Within r2SCAN meta-GGA, Li<sub>2</sub>CeP<sub>2</sub> [P-3m1] is found to have an incompressibility of 58 GPa.